With GFN1-xTB (tight binding), we obtain for TiRu3O8 in P2/m (-2% biaxial strain in the (001) plane) an elastic strain energy of 6.093 meV/atom and a mean in-plane stress (negative in compression) of -4.587 GPa.

With rev-vdW-DF2, we obtain for Ga2TeSe in R3m (-2.4% biaxial strain in the (0001) plane) an elastic strain energy of 9.629 meV/atom and a mean in-plane stress (negative in compression) of -2.358 GPa.

Calculations on Ga3AlN4 in Cm (+2.4% uniaxial strain along [001]) with PET-OMAD-S (machine-learned potential) yield an elastic strain energy of 5.550 meV/atom and a σ (uniaxial, tension positive) of 6.662 GPa.

Calculations on Hf2TiGeO8 in Cm (+0.5% biaxial strain in the (001) plane) with r²SCAN yield an elastic strain energy of 0.546 meV/atom and a mean in-plane stress (negative in compression) of 1.654 GPa.

With PBE+D3(BJ), we obtain for W3MoS8 in P-6m2 (-1.5% biaxial strain in the (0001) plane) an elastic strain energy of 7.784 meV/atom and a mean in-plane stress (negative in compression) of -4.742 GPa.

Calculations on PtPd2NiSi4 in Pm (+2% biaxial strain in the (001) plane, other dimensions held) with MACE-MPA-0 (machine-learned potential) yield an elastic strain energy of 10.97 meV/atom and a mean in-plane stress (negative in compression) of 5.812 GPa.

Calculations on rock-salt SrTe in Fm-3m (-2.4% biaxial strain in the (111) plane) with GGA-PBEsol yield an elastic strain energy of 7.748 meV/atom and a mean in-plane stress (negative in compression) of -1.468 GPa.

With rigid-ion Morse (force field), we obtain for Mg2SnGeO6 in Cm (+1.6% biaxial strain in the (100) plane) an elastic strain energy of 3.586 meV/atom and a mean in-plane stress (negative in compression) of 2.945 GPa.

With LDA, we obtain for AlBN2 in Pmc21 (+3% uniaxial strain along [100]) an elastic strain energy of 10.00 meV/atom and a σ (uniaxial, tension positive) of 13.24 GPa.

Calculations on Co3NiCu in R3m (+1.6% uniaxial strain along [0001], other dimensions held) with SevenNet-0 (machine-learned potential) yield an elastic strain energy of 2.562 meV/atom and a σ (uniaxial, tension positive) of 4.543 GPa.

Calculations on Sr3HfTi2O9 in P4/mmm (-1% biaxial strain in the (001) plane) with GGA-PBE yield an elastic strain energy of 3.126 meV/atom and a mean in-plane stress (negative in compression) of -3.799 GPa.

With r2SCAN+D3(BJ), we obtain for Sc2InN3 in P-3m1 (+1% biaxial strain in the (0001) plane) an elastic strain energy of 3.465 meV/atom and a mean in-plane stress (negative in compression) of 4.683 GPa.

With MACE-MPA-0 (machine-learned potential), we obtain for Hf2TaNbC4 in C2/m (+3.38% shear strain between [010] and [100]) an elastic strain energy of 9.376 meV/atom and a shearing stress (τ) of 7.513 GPa.

With GGA-PBEsol, we obtain for Ga6AlSb7 in Imm2 (-0.5% biaxial strain in the (001) plane) an elastic strain energy of 0.434 meV/atom and a mean in-plane stress (negative in compression) of -0.430 GPa.

With CHGNet 0.3.0 (machine-learned potential), we obtain for GaAlN2 in Cm (-2% biaxial strain in the (010) plane) an elastic strain energy of 7.598 meV/atom and a mean in-plane stress (negative in compression) of -5.246 GPa.

With PET-OMAD-S (machine-learned potential), we obtain for Hf2ZrTiN4 in P2/m (+2% biaxial strain in the (001) plane, other dimensions held) an elastic strain energy of 14.73 meV/atom and a mean in-plane stress (negative in compression) of 10.50 GPa.

With GGA-PBEsol, we obtain for an isolated sheet of SnGeSSe (+1% biaxial strain in its plane) an elastic strain energy of 1.399 meV/atom and a mean in-plane 2D stress (positive = tensile) of 0.568 N/m.

With PET-OMat-S (machine-learned potential), we obtain for GeSiP2 in Cm (+4.5% biaxial strain in the (010) plane, other dimensions held) an elastic strain energy of 36.91 meV/atom and a mean in-plane stress (negative in compression) of 6.792 GPa.

Calculations on GeSi2 in P3m1 (-0.8% biaxial strain in the (11-20) plane) with GFN1-xTB (tight binding) yield an elastic strain energy of 1.460 meV/atom and a mean in-plane stress (negative in compression) of -1.285 GPa.

With MACE-MPA-0+D3(BJ) (machine-learned potential), we obtain for MoWSe4 in P-3m1 (+2.4% uniaxial strain along [11-20], other dimensions held) an elastic strain energy of 6.366 meV/atom and a σ (uniaxial, tension positive) of 3.963 GPa.

Calculations on GaAlNP in P3m1 (-1% biaxial strain in the (10-10) plane) with r2SCAN+rVV10 yield an elastic strain energy of 2.137 meV/atom and a mean in-plane stress (negative in compression) of -2.354 GPa.

Calculations on Cd2ZnTe3 in I-4m2 (-3% biaxial strain in the (001) plane, other dimensions held) with PW91 yield an elastic strain energy of 15.84 meV/atom and a mean in-plane stress (negative in compression) of -2.749 GPa.

Calculations on GeSi3 in P3m1 (-2.4% biaxial strain in the (0001) plane) with CHGNet 0.3.0 (machine-learned potential) yield an elastic strain energy of 10.07 meV/atom and a mean in-plane stress (negative in compression) of -3.270 GPa.

Calculations on WMo in Ama2 (+1.2% uniaxial strain along [010]) with PET-OMat-S (machine-learned potential) yield an elastic strain energy of 1.769 meV/atom and a σ (uniaxial, tension positive) of 2.922 GPa.